Q: What does HSE give for monoclinic Ga3Ru(NO2)4(NO3)16 (C2)?
A: The computed band gap is 2.33 eV.

Q: What does r²SCAN give for LaSbS3 (Pnma)?
A: The computed band gap is 1.25 eV.

Q: What does r²SCANh give for Zn8SbO5(BO3)2(OH)3 (C2)?
A: The computed band gap is 1.58 eV.

Task: estimate the r²SCAN+rVV10 result for monoclinic Mg2CdS3 (Cc).
Answer: computed band gap 3.08 eV

Task: estimate the HSE result for tetragonal LiInSnO4 (P4_122).
Answer: computed band gap 3.25 eV

Q: What does r²SCAN+rVV10 give for tetragonal In2SnTe4 (I-4)?
A: The computed band gap is 0.45 eV.

Q: What does DD-RSH-CAM with spin-orbit coupling give for trigonal barium cadmium niobate (P-3m1)?
A: The computed band gap is 5.55 eV.

Q: What does HSE give for orthorhombic cesium tetrabromoaluminate (Pnma)?
A: The computed band gap is 5.63 eV.

Q: What does HSE give for YWN3 (C2/c)?
A: The computed band gap is 3.39 eV.

Q: What does r²SCANh give for Mg4Ga7AlSn4N16 (I-4)?
A: The computed band gap is 2.49 eV.

Task: estimate the r²SCAN result for tetragonal Ti3Co2Ga3 (P-4m2).
Answer: computed band gap 0.00 eV

Task: estimate the r²SCAN result for M-type lutetium tantalate.
Answer: computed band gap 4.62 eV

Q: What does r²SCAN+U give for tetragonal Sr8Fe8O23 (I4/mmm)?
A: The computed band gap is 0.00 eV.

Q: What does HSE give for monoclinic CaPbCl4 (C2/m)?
A: The computed band gap is 4.63 eV.

Q: What does r²SCAN give for BaAg3Si (P4/nmm)?
A: The computed band gap is 0.00 eV.

Task: estimate the r²SCAN0 result for cubic CuMg7Sc16O32 (P-43m).
Answer: computed band gap 4.74 eV